First-principles data

Task: estimate the r²SCAN result for alpha-OsP$_4$.
Answer: cohesion energy calculated with SO coupling 4.71 eV atom⁻¹

Task: estimate the r²SCAN result for Rb$_3$OsO$_5$ (#63).
Answer: cohesion energy calculated with SO coupling 4.27 eV atom⁻¹

Task: estimate the r2SCAN+rVV10 result for C$_6$H$_{18}$Cl$_4$P$_2$W (#14).
Answer: cohesion energy calculated with SO coupling 3.90 eV atom⁻¹

Task: estimate the r2SCAN+rVV10 result for Zn2OsCl8 (P-1).
Answer: cohesion energy calculated with SO coupling 3.05 eV atom⁻¹

Q: What does r²SCAN give for CaTaBO5 (C2/c)?
A: The cohesion energy calculated with SO coupling is 6.79 eV atom⁻¹.

Q: What does r2SCAN+rVV10 give for C$_4$H$_9$Cl$_2$N$_3$Pt (#15)?
A: The cohesion energy calculated with SO coupling is 4.24 eV atom⁻¹.

Task: estimate the r²SCAN result for KNa$_2$TaO$_4$ (#121).
Answer: cohesion energy calculated with SO coupling 5.20 eV atom⁻¹

Task: estimate the r²SCAN result for PtRu$_2$O$_6$ (#164).
Answer: cohesion energy calculated with SO coupling 4.76 eV atom⁻¹